Calculated properties

Q: What does HSE06 give for the Nb_Ta defect in TaMoN (P4/nmm) (1 in 8)?
A: The D(E) averaged from about 0.4 eV below to about 0.4 eV above EF is 0.216 states/eV per atom.

Task: estimate the PBEsol+D3 result for LiSrAs (Pnma) (remark: doubtful: it includes the strain energy of another functional's geometry).
Answer: enthalpy of formation -1.19 eV/atom

Task: estimate the r2SCAN result for the (001) face of TaIrSi (Pnma) (7.3 Å film).
Answer: mean nearest-neighbor separation 2.469 angstrom, z_max − z_min of the slab's atomic positions 5.762 angstrom and minimum interatomic distance 2.348 angstrom

Task: estimate the PET-MAD-S 1.6 (machine-learned potential) result for LiYPo2 (R-3m).
Answer: enthalpy of formation -1.23 eV/atom

Q: What does r2SCAN+D3(BJ) give for a sheet of Ta2Mo3S10 (Cm) (1 layer)?
A: The mean nearest-neighbor separation is 2.417 angstrom, the thickness t measured between outermost atomic centres is 3.108 angstrom, the lattice parameter a is 3.253 angstrom and the cell length b is 28.15 angstrom.

Task: estimate the rVV10 result for a two-dimensional crystal of Mo2SeTe3 (Cm) (1 layer).
Answer: cleavage energy Ecl 0.46 J/m2

Q: What does HSE06 give for Si substituting for Ge (site 5 of 6) in GeS2 (Pc) (1 in 12)?
A: The computed widest band gap in the vicinity of the Fermi level is 3.566 eV and the computed energy separation between the highest filled and lowest empty states is 3.566 eV.
Experimentally, undoped GeS2 (amorphous) has an optical gap of 3.2 eV (298 K, approximate).

Q: What does vdW-DF3-opt2 give for Zr3Ti3Ir2 (R32) (remark: doubtful: it includes the strain energy of another functional's geometry)?
A: The enthalpy of formation is -0.49 eV/atom.

Task: estimate the HISS result for In7P4Sb3 (P1).
Answer: computed widest band gap in the vicinity of the Fermi level 0.682 eV and computed energy separation between the highest filled and lowest empty states 0.682 eV

Q: What does PET-MAD-S 1.6 (machine-learned potential) give for the Mo_Te^{×} defect in NbMoSe2Te2 (P-6m2) (24-atom cell, from the pure elements) (remark: doubtful: it includes the strain energy of another functional's geometry)?
A: The defect formation enthalpy ΔHf is 3.66 eV.

Task: estimate the optPBE-vdW result for the (010) face of Ta11Nb (Cmmm) (13.9 Å film).
Answer: D(E) averaged from about 0.2 eV below to about 0.2 eV above EF 1.345 states/eV per atom

Q: What does r2SCAN+rVV10 give for the (100) face of Sr2IrNiO6 (I4/m) (5.5 Å film)?
A: The net magnetization is 0.30 Bohr magnetons per atom.

Q: What does r2SCAN+SOC give for the (110) face of TiRu2Si (Fm-3m) (18.9 Å film)?
A: The D(E) averaged from about 0.2 eV below to about 0.2 eV above EF is 0.224 states/eV per atom.

Task: estimate the PBEsol result for fcc cobalt.
Answer: net magnetization 1.61 Bohr magnetons per atom
Measurements on Co (Fm-3m) find a saturation moment per atom of 1.7 μB (fcc, approximate value).

Task: estimate the PBEsol+DMFT result for the Fe_Cr defect in CrCu7 (Fm-3m) (1 in 4).
Answer: maximum long-time d-shell magnetic moment in the paramagnetic phase 4.040 μ_B and largest instantaneous d-shell magnetic moment 4.163 μ_B

Q: What does PBEsol give for the (100) face of BaCuBi (I41md) (9.4 Å film)?
A: The surface energy per unit area is 0.73 J/m2.

Task: estimate the TM result for KAg2AlF6 (R-3).
Answer: computed widest band gap in the vicinity of the Fermi level 2.392 eV and computed energy separation between the highest filled and lowest empty states 2.392 eV

Q: What does optB86b-vdW give for BeZnSi2P4 (Ama2) (remark: doubtful: it includes the strain energy of another functional's geometry)?
A: The enthalpy of formation is -0.29 eV/atom.

Task: estimate the r2SCAN result for the (11-20) face of RbZnP (P-6m2) (6.1 Å film).
Answer: surface energy per unit area 0.50 J/m2

Task: estimate the HISS+SOC result for Nb2Mo2C3 (C2/m).
Answer: D(E) averaged from about 0.4 eV below to about 0.4 eV above EF 0.327 states/eV per atom

Task: estimate the HISS result for a (11-20) slab of MgYPt4Al2 (about 9 Å thick (on the ordered crystal's own axes)).
Answer: computed bandgap energy 0.00 eV

Task: estimate the HSE06 result for SrIn2I4 (C2/m).
Answer: computed minimum direct energy gap 3.248 eV

Task: estimate the r2SCAN+rVV10 result for Y2Cu7Al (P-4m2).
Answer: D(E) averaged from about 0.4 eV below to about 0.4 eV above EF 0.489 states/eV per atom

Q: What does HSE06 give for the Bi_S defect in chalcopyrite copper aluminum sulfide (I-42d) (1 in 16)?
A: The computed widest band gap in the vicinity of the Fermi level is 0.871 eV, the computed energy separation between the highest filled and lowest empty states is 0.583 eV, the M_tot per cell is 1 μ_B and the largest local magnetic moment (spin contribution) is 0.241 μ_B.
Measurements on undoped CuAlS2 (chalcopyrite, I-42d) find a band gap of 3.5 eV (direct).